First-principles data

formula & system & theory & remark & result \\
\hline
amorphous In-Zn-O with In:Zn = 2:1 & In atom (bonded to 6 O; 2.87 Å from the defect) at an O vacancy holding one H (charge -1; as H on metal; the missing O was bonded to 3 In; nearest metals In at 1.5 Å, In at 2.1 Å, In at 2.4 Å, Zn at 2.4 Å and In at 3.6 Å) & HSE06 on r2SCAN geometries & such values missed their lab check, which had only other elements; a learned potential made the glass; it may ionize in a larger cell; metals trap two of the electrons, and in HSE06 such forms are almost never as stable as charge +1; includes a lasting rearrangement of the glass & QCC C_Q for In-115 -158 MHz \\
a-InGaZnO$_{4}$ at a low density of 5.24 g/cm³ & In atom (bonded to 4 O; to 5 O without the defect; 1.73 Å from the defect) at an O vacancy holding one H (charge -1; as H on metal; the missing O was bonded to 1 In and 2 Zn; nearest metals In at 1.7 Å, Zn at 1.8 Å, Zn at 1.9 Å, Zn at 2.5 Å and Zn at 3.2 Å) & LAK on r2SCAN geometries & such values missed their lab check, which had only other elements; a learned potential made the glass; metals trap two of the electrons, and in HSE06 such forms are almost never as stable as charge +1 & QCC C_Q for In-115 336 MHz \\
amorphous In-Ga-Zn oxide (In:Ga:Zn = 2:1:1) & In atom (bonded to 5 O at 2.05 to 2.18 Å), defect-free, quenched sample 3 & r2SCAN with semicore states & such values missed their lab check, which had only other elements; a learned potential made the glass & QCC C_Q for In-115 -261 MHz \\
amorphous In-Ga-O with In:Ga = 1:1 & In atom (bonded to 5 O; to 6 O without the defect; 3.97 Å from the defect) at an O vacancy (charge +2; the missing O was bonded to 1 In and 3 Ga; nearest metals In at 2.0 Å, Ga at 2.3 Å, Ga at 2.5 Å, Ga at 2.6 Å and Ga at 2.9 Å) & r²SCAN & such values missed their lab check, which had only other elements; a learned potential made the glass & QCC C_Q for In-115 252 MHz; quadrupolar asymmetry parameter η$_{Q}$ 0.83 \\
amorphous indium gallium zinc oxide with an atomic ratio of In:Ga:Zn = 1:1:4 & In atom (bonded to 6 O; 3.92 Å from the defect) at an O vacancy holding one H (charge -1; as H on metal; the missing O was bonded to 1 In and 3 Zn; nearest metals Zn at 1.6 Å, Zn at 1.8 Å, In at 2.0 Å, Zn at 2.1 Å and Zn at 3.5 Å) & r²SCAN & such values missed their lab check, which had only other elements; a learned potential made the glass; it may ionize in a larger cell; metals trap two of the electrons, and in HSE06 such forms are almost never as stable as charge +1 & QCC C_Q for In-115 90 MHz; quadrupolar asymmetry parameter η$_{Q}$ 0.15 \\
amorphous indium gallium zinc oxide with an atomic ratio of In:Ga:Zn = 5:1:3 & In atom (bonded to 5 O; 3.59 Å from the defect) at an O vacancy holding two H (charge +2; as one H on metal and a hydroxyl; the missing O was bonded to 3 In and 1 Zn; nearest metals In at 2.1 Å, In at 2.1 Å, In at 2.6 Å, Zn at 2.7 Å and In at 3.6 Å) & HSE06 on r2SCAN geometries & such values missed their lab check, which had only other elements; a learned potential made the glass; includes a lasting rearrangement of the glass & QCC C_Q for In-115 -174 MHz \\
amorphous indium gallium zinc oxide with an atomic ratio of In:Ga:Zn = 5:1:6 & In atom (bonded to 5 O; to 6 O without the defect; 2.45 Å from the defect) at an O vacancy (charge +2; the missing O was bonded to 3 In and 1 Zn; nearest metals In at 2.4 Å, In at 2.5 Å, Zn at 2.7 Å, In at 2.9 Å and Zn at 3.1 Å) & LAK on r2SCAN geometries & such values missed their lab check, which had only other elements; a learned potential made the glass & QCC C_Q for In-115 266 MHz \\
amorphous In-Zn oxide (In:Zn = 1:1) & In atom (bonded to 5 O at 2.04 to 2.33 Å), defect-free, quenched sample 2 & LAK on r2SCAN geometries & such values missed their lab check, which had only other elements; a learned potential made the glass; the sign means little, as η is near 1 & QCC C_Q for In-115 -273 MHz \\
amorphous indium gallium zinc oxide with an atomic ratio of In:Ga:Zn = 3:2:1 & In atom (bonded to 5 O; 2.93 Å from the defect) at interstitial H (charge -1; as a hydroxyl; nearest metals In at 2.6 Å, In at 2.7 Å, In at 2.9 Å, In at 2.9 Å and Ga at 3.2 Å) & r²SCAN & such values missed their lab check, which had only other elements; a learned potential made the glass; it may ionize in a larger cell; metals trap two of the electrons, and in HSE06 such forms are almost never as stable as charge +1; the sign means little, as η is near 1 & QCC C_Q for In-115 -193 MHz; quadrupolar asymmetry parameter η$_{Q}$ 0.90 \\
amorphous In-Ga-Zn oxide (In:Ga:Zn = 1:1:2) & In atom (bonded to 5 O and 1 H; to 5 O without the defect; 1.95 Å from the defect) at an O vacancy holding one H (charge +1; as H on metal; the missing O was bonded to 1 In and 2 Zn; nearest metals Zn at 1.8 Å, In at 2.0 Å, Zn at 2.8 Å, Zn at 2.9 Å and Zn at 3.0 Å) & HSE06 on r2SCAN geometries & such values missed their lab check, which had only other elements; a learned potential made the glass & QCC C_Q for In-115 265 MHz \\
In$_{2}$O$_{3}$ in the amorphous state & In atom (with a share of the trapped electrons; neighbours O at 2.10, 2.16 and 2.19 Å; nearest metal In at 2.85 Å; 3.41 Å from the defect) at interstitial H (charge -1; as a hydroxyl; nearest metals In at 2.7 Å, In at 2.8 Å, In at 2.9 Å, In at 3.0 Å and In at 3.1 Å) & LAK on r2SCAN geometries & such values missed their lab check, which had only other elements; a learned potential made the glass; it may ionize in a larger cell; metals trap two of the electrons, and in HSE06 such forms are almost never as stable as charge +1 & QCC C_Q for In-115 -241 MHz; quadrupolar asymmetry parameter η$_{Q}$ 0.80 \\
amorphous In-Ga-Zn oxide (In:Ga:Zn = 3:1:2) & In atom (bonded to 5 O at 2.09 to 2.23 Å), defect-free, quenched sample 3 & LAK on r2SCAN geometries & such values missed their lab check, which had only other elements; a learned potential made the glass; the sign means little, as η is near 1 & QCC C_Q for In-115 165 MHz \\
amorphous In-Ga-Zn oxide (In:Ga:Zn = 4:1:1) & In atom (bonded to 5 O and 1 H; to 6 O without the defect; 1.93 Å from the defect) at an O vacancy holding one H (charge -1; as H on metal; the missing O was bonded to 2 In and 2 Ga; nearest metals Ga at 1.8 Å, Ga at 2.2 Å, In at 2.3 Å, In at 2.3 Å and Ga at 3.4 Å) & LAK on r2SCAN geometries & such values missed their lab check, which had only other elements; a learned potential made the glass; the structure isn't a minimum in HSE06; it may ionize in a larger cell; metals trap two of the electrons, and in HSE06 such forms are almost never as stable as charge +1 & QCC C_Q for In-115 168 MHz \\
amorphous indium gallium zinc oxide with an atomic ratio of In:Ga:Zn = 3:1:1 & In atom (bonded to 7 O; 3.68 Å from the defect) at an O vacancy holding one H (charge -1; as H on metal; the missing O was bonded to 2 In and 2 Zn; nearest metals Ga at 1.6 Å, In at 1.6 Å, Zn at 2.1 Å, Ga at 3.2 Å and Zn at 3.4 Å) & HSE06 on r2SCAN geometries & such values missed their lab check, which had only other elements; a learned potential made the glass; it may ionize in a larger cell; metals trap two of the electrons, and in HSE06 such forms are almost never as stable as charge +1; the sign means little, as η is near 1 & QCC C_Q for In-115 -196 MHz \\
amorphous In-Ga-O with In:Ga = 2:1 & In atom (bonded to 6 O; 3.47 Å from the defect) at interstitial H (charge +1; as a hydroxyl; nearest metals Ga at 2.5 Å, Ga at 2.6 Å, Ga at 2.6 Å, In at 2.8 Å and In at 2.9 Å) & HSE06 on r2SCAN geometries & such values missed their lab check, which had only other elements; a learned potential made the glass & QCC C_Q for In-115 241 MHz \\
amorphous indium gallium zinc oxide with an atomic ratio of In:Ga:Zn = 4:2:3 & In atom (bonded to 6 O; 3.48 Å from the defect) at interstitial H (charge -1; as a hydroxyl; nearest metals Zn at 2.6 Å, In at 2.6 Å, In at 2.7 Å, Ga at 2.8 Å and Ga at 3.1 Å) & HSE06 on r2SCAN geometries & such values missed their lab check, which had only other elements; a learned potential made the glass; it may ionize in a larger cell; metals trap two of the electrons, and in HSE06 such forms are almost never as stable as charge +1 & QCC C_Q for In-115 -301 MHz \\
amorphous indium gallium zinc oxide with an atomic ratio of In:Ga:Zn = 1:3:6 & In atom (with a share of the trapped electrons; neighbours O at 2.05, 2.15, 2.21 and 2.24 Å; nearest metal Ga at 2.60 Å; 4.67 Å from the defect) at an O vacancy holding one H (charge -1; as H on metal; the missing O was bonded to 2 In, 1 Ga and 1 Zn; nearest metals In at 2.0 Å, Zn at 2.0 Å, Ga at 2.5 Å, In at 2.6 Å and Zn at 3.1 Å) & LAK on r2SCAN geometries & such values missed their lab check, which had only other elements; a learned potential made the glass; the structure isn't a minimum in HSE06; metals trap two of the electrons, and in HSE06 such forms are almost never as stable as charge +1; includes a lasting rearrangement of the glass; the sign means little, as η is near 1 & QCC C_Q for In-115 157 MHz; quadrupolar asymmetry parameter η$_{Q}$ 0.95 \\
amorphous indium gallium zinc oxide with an atomic ratio of In:Ga:Zn = 10:1:1 & In atom (bonded to 5 O at 2.10 to 2.18 Å) (the 2nd highest in coupling of 3 such), non-defective cell, melt-quench realization 2 & r²SCAN & such values missed their lab check, which had only other elements; a learned potential made the glass & QCC C_Q for In-115 174 MHz; quadrupolar asymmetry parameter η$_{Q}$ 0.36 \\
amorphous In-Zn oxide (In:Zn = 1:2) & In atom (bonded to 4 O; 3.75 Å from the defect) at interstitial H (charge -1; as H on metal; nearest metals Zn at 1.7 Å, Zn at 1.8 Å, In at 2.1 Å, Zn at 3.1 Å and Zn at 3.7 Å) & r²SCAN & such values missed their lab check, which had only other elements; a learned potential made the glass; usually not the lowest form at this charge & QCC C_Q for In-115 240 MHz; quadrupolar asymmetry parameter η$_{Q}$ 0.78 \\
amorphous In-Zn-O with In:Zn = 5:1 & In atom (bonded to 6 O; 3.24 Å from the defect) at interstitial H (charge -1; as H on metal; nearest metals In at 1.9 Å, In at 1.9 Å, In at 2.1 Å, In at 3.0 Å and In at 3.2 Å) & r²SCAN & such values missed their lab check, which had only other elements; a learned potential made the glass; usually not the lowest form at this charge; the sign means little, as η is near 1 & QCC C_Q for In-115 -188 MHz; quadrupolar asymmetry parameter η$_{Q}$ 0.98 \\
amorphous indium gallium zinc oxide with an atomic ratio of In:Ga:Zn = 2:1:2 & In atom (with a share of the trapped electrons; neighbours O at 2.19, 2.29, 2.36 and 2.45 Å; nearest metal Zn at 2.55 Å; 2.69 Å from the defect) at interstitial H (charge -1; as a hydroxyl; nearest metals Zn at 2.5 Å, In at 2.7 Å, Ga at 2.7 Å, Ga at 2.9 Å and Ga at 3.0 Å) & r²SCAN & such values missed their lab check, which had only other elements; a learned potential made the glass; it may ionize in a larger cell; metals trap two of the electrons, and in HSE06 such forms are almost never as stable as charge +1; includes a lasting rearrangement of the glass & QCC C_Q for In-115 -287 MHz; quadrupolar asymmetry parameter η$_{Q}$ 0.37 \\
amorphous In-Ga-Zn oxide (In:Ga:Zn = 2:1:3) & In atom (bonded to 6 O; 3.65 Å from the defect) at an O vacancy holding two H (charge 0; as two H on metals; the missing O was bonded to 1 In and 2 Zn; nearest metals Zn at 2.2 Å, In at 2.2 Å, Zn at 2.4 Å, In at 2.9 Å and Zn at 3.2 Å) & HSE06 on r2SCAN geometries & such values missed their lab check, which had only other elements; a learned potential made the glass & QCC C_Q for In-115 -225 MHz \\